Simulation summary

GeSi2O6 [C2], +2.4% axial strain along [001] at fixed cross-section by HSE06@PBE → calculated VBM–CBM gap 6.6 eV